We ran r²SCAN+rVV10 on the etch step Cl2(g) → Cl (on a further Si) + Cl (on its neighbour Si), with the surface's Si-Si and Si-Si parted, and Si-H formed (the first reaction of Cl2 near the Si-Si back bond of (*Si)3SiH) on Si(111), with one H on each top Si atom (1.15 nm² cell) and found that its Cl-Cl distance at the transition state (a bond that the reaction breaks) is 2.45 Å and its lower bound on the transition state's imaginary frequency is 345 cm-1.